Calculations on Hf0.5Zr0.5O2:Ti (Pca2₁, Ti on 6.25% of cation sites) (Hf15Zr15Ti2O64 SQS supercell, one configuration, matched to the polar phase's (111) plane at -2% biaxial strain, own lowest-energy orientation) with r2SCAN+rVV10 (remark: not checked against measurements) yield an energy relative to the polar Pca21 film of -0.4 meV per formula unit.

With B2GP-PLYP-D3(BJ)//ωB97X-D3(BJ), we obtain for the gas-phase dissociative electron attachment e⁻ + AlH2(iPr) → AlH2 + iPr⁻ (remark: not checked against measurements) a thermochemical threshold energy at 0 K of 3.31 eV.

Calculations on the Si-Ge bond-breaking step in wet etching of SiGe (modeled by the SiH3-GeH3 cluster) by liquid water (3 additional explicit water molecules, pure water, direct pathway without an adduct) with r2SCAN-D4/SMD//B3LYP-D4 (remark: this method missed its lab check; the change with temperature is unreliable; ωB97M-V's barriers for Ge and SiGe are far above those from measured etch rates) yield a log10 of the Eyring rate per bond in s⁻¹ (80 °C, in pure water) of -2.6 and a log10 of the Eyring rate per bond in s⁻¹ (160 °C, in pure water) of -1.1.

With DFT (r2SCAN), we obtain for a Cd_In-O_P pair in zinc-blende InP (charge 0, C3v symmetry, local vibrational mode: the 2nd highest of 2, in a phonon gap) (remark: its lab check passed, but had no case like this; the structure may be metastable in r2SCAN) an isotope shift of the harmonic wavenumber (¹⁸O in place of ¹⁶O at the defect's O) of -10.0 cm-1.

With HSE06 (partly with r2SCAN force constants) + T-matrix and Boltzmann transport, we obtain for Ge_B in cubic BP (q = +1, n_def = 1 × 10²⁰ cm⁻³, no scattering by free carriers) (remark: the same calculation in r2SCAN missed its lab check on dopants that give free carriers; from a small supercell, whose images affect the defect strongly) a mean phonon-defect scattering rate from the force-constant change alone (1.5 THz) of 0.011 ns⁻¹, a mean phonon-defect scattering rate from the force-constant change alone (2 THz) of 0.036 ns⁻¹, a mean phonon-defect scattering rate from the force-constant change alone (3 THz) of 0.20 ns⁻¹, a mean phonon-defect scattering rate from the force-constant change alone (4 THz) of 0.75 ns⁻¹, a mean phonon-defect scattering rate from the force-constant change alone (6 THz) of 8.3 ns⁻¹ and a mean phonon-defect scattering rate from the force-constant change alone (8 THz) of 60 ns⁻¹.

With DFT (r2SCAN), we obtain for a near-interface Si dangling bond with three O neighbours in SiO2/Si(001) (model 3) (within non-crystalline SiO2, 3.6 Å from interface no. 2) (remark: one site in one model; a lower electronic state wasn't relaxed; the same calculation in HSE06 missed its lab check) an effective correlation energy U (charge 0) of 1.73 eV.

Calculations on CH3Br(ads) on Mo(321) with detailed balance with unit sticking on RPBE//rev-vdW-DF2 (remark: the same calculation in rev-vdW-DF2 missed its lab check on binding energies) yield a log10 of the desorption rate constant in s⁻¹ (200 °C) of 11.1, a log10 of the desorption rate constant in s⁻¹ (300 °C) of 11.7 and a log10 of the desorption rate constant in s⁻¹ (400 °C) of 12.1.

Calculations on the gas-phase dissociative ionization e⁻ + Zr(NCO)(OMe)3 → Zr(NCO)(OMe)2 + OCH3⁺ (rearranged) + 2 e⁻ with B2GP-PLYP-D3(BJ)//ωB97X-D3(BJ) (remark: not checked against measurements) yield a thermochemical threshold energy at 0 K of 12.17 eV.

Calculations on single Fe atom on freestanding pristine monolayer 1H-MoS2 (at its landing site) with r2SCAN+rVV10 yield a Bader charge of Fe of 0.72 e, a Hirshfeld moment of Fe of 2.40 μB, a net spin moment of 2 μB, a shortest Fe-S distance of 2.15 Å and a shortest Fe-Mo distance of 2.52 Å.

Calculations on a single Ca adatom on the mixed Ca–Si-terminated R-3m CaSi2(11-20) surface (outermost atoms shifted to the lowest-energy configuration found without enlarging the as-cut cell) with RPBE (remark: the same calculation in r2SCAN missed its lab check on pure metals' adatoms; its lowest form is Si vacancy plus Si adatom plus Ca adatom; a lower path may exist; may include the magnetism of the slab's underside; uses lower magnetic states in which it wasn't relaxed; this form of the face wouldn't be stable in equilibrium) yield a migration barrier (along [1-10]) of 0.91 eV, an activation energy of diffusion, formation plus migration (along [1-10], stoichiometric crystal at 300 °C) of 1.41 eV, a migration barrier counted from the lowest metastable state on its path (along [1-10]) of 0.77 eV, a saddle-point energy relative to the unreconstructed defect (along [1-10]) of 0.87 eV, a migration barrier (across [1-10]) of 1.16 eV and an activation energy of diffusion, formation plus migration (across [1-10], stoichiometric crystal at 300 °C) of 1.66 eV.

With r2SCAN+rVV10, we obtain for the C2H6/Ge(100) adsorption system, bare p(2×2) substrate with buckled dimers (not dissociated, surface concentration 0.78E14 cm-2) a shortest nonbonded distance from adsorbate H to surface Ge of 2.77 Å, a largest change in C-H bond length on adsorption of 0.006 Å and a largest change in C-C bond length on adsorption of -0.001 Å.

With r2SCAN+rVV10, we obtain for a surface Hf atom (bonded to 6 O, and to F of the adsorbate; 3.1 Å below the adsorbate-free surface's top heavy atom) beside intact adsorbed WF6 on amorphous HfO2 with 6.7 OH per nm² (coverage 0.84 per nm²) (remark: one small patch, and a learned potential made the glass; partly dissociated, with a bond stretched by over 18%; a bond of the surface opens) a shortest bond length Hf-O of 2.04 Å, a longest bond length Hf-O of 2.26 Å and a bond length Hf-F (to the adsorbate) of 2.13 Å.

Calculations on an O atom (bonded to 2 In and 2 Zn; 3.67 Å from the defect) at an O vacancy (charge 0; the missing O was bonded to 3 In and 1 Zn; nearest metals In at 1.8 Å, Zn at 1.8 Å, In at 2.5 Å, In at 3.1 Å and Zn at 3.6 Å) in amorphous multicomponent oxide with In, Ga and Zn cations in a mole ratio of 4:2:3 with HSE06 on r2SCAN geometries (remark: such values missed their lab check; a learned potential made the glass) yield a quadrupole coupling C_Q of ¹⁷O of 2.60 MHz.

With HISS, we obtain for F on O's site in amorphous In-Ga-Zn oxide (In:Ga:Zn = 3:2:1) (at an O site originally bonded to Ga at 1.86 Å, Ga at 1.95 Å, In at 2.15 Å) (remark: a learned potential made the glass; not checked against measurements; one site in one model; includes a lasting rearrangement of the glass) a reaction energy of filling the O vacancy (negative if favourable) (from ½F2, charge 0 when empty and +1 when filled, Fermi level at the conduction band minimum) of -5.41 eV and a reaction energy of filling the O vacancy (negative if favourable) (from ½F2, charge +2 when empty and +1 when filled, Fermi level at the conduction band minimum) of -5.13 eV.

With rev-vdW-DF2, we obtain for the reaction Mo(Cp)* → Mo* + (Cp)* on Mo/N-terminated β-Mo2N(001) (remark: this method missed its lab check; no saddle, and the path may rise further) an energy of the proposed path's top above the adsorbed reactant of 1.07 eV.

With rev-vdW-DF2, we obtain for the step IrO(L)* → Ir(L)* + O* on Ir(111) (L = N,N'-dimethylacetamidinate) (Me-amd: N,N'-dimethylacetamidinate) (remark: this method missed its lab check; the barrier may be far too high, as the path may not begin at the reactant's lowest pose) an activation barrier from the adsorbed reactant of 1.08 eV.